Computed values

Crystal	Space group	Method	Formation energy [eV/atom]
Zr₂As₂Te	R-3m	r²SCAN+rVV10	-1.13